SnZnSb₂ [I4̄2d] by r²SCAN -> lattice parameter along the a axis 6.322 angstrom, c lattice constant 12.63 angstrom [expt.: a = 6.273, c = 12.546 Å (chalcopyrite, 298 K)]
AlCuSeS [Cc] by LDA -> electron band mass 0.16 m_0
Al₄Cu₄La₃ [I4̄2m], Au_Cu defect, substituted fraction x = 1/12 by PET-OMat-S (machine-learned potential) -> substitutional energy -1.03 eV
WVTi [P4/nmm], (100) facet, thickness t = 6.2 Å by GGA-PBEsol -> workfunction 3.85 eV
MnRhSe₄ [P2/m] by HSE06 -> maximum local spin moment 3.714 μB
WUC₂ [Pnma], (001) facet, thickness t = 16.5 Å by r2SCAN+SOC -> near-Fermi-level density of states (DOS, window half-width ≈ 0.2 eV) 1.076 states/eV per atom
Ga3Al5P8 [Amm2], O substituting for P (site 5 of 6), 1 in 16 by HSE06 -> calculated largest E_g near the Fermi energy 1.210 eV, calculated E_LUMO − E_HOMO 0.000 eV
AgPdSc₂ [P4/mmm], (110) facet, thickness t = 14.1 Å by HSE06 -> calculated energy gap 0.00 eV
ordered InTe₀.₂₅S₀.₇₅ [Fmm2] by r2SCAN-L (remark: doubtful: the gap is so narrow that the bands may be inverted) -> electron band mass 0.41 m_0
ZnLiCl₃ [Cmc2₁], atomically thin sheet, number of layers: 1 by LDA -> conduction band minimum below the vacuum level 3.50 eV
MgTiCu4In2 [P4/mmm], neutral In-on-Cu antisite, 32-atom cell by r²SCAN -> maximum atomic displacement in the host lattice 0.193 angstrom
Hg₄Cd₂Se₃Te₃ [Cm], V_Te⁰ defect (next to 1 Cd and 3 Hg), 36-atom supercell, referenced to the pure elements by PET-MAD-S 1.6 (machine-learned potential) -> defect formation energy 1.62 eV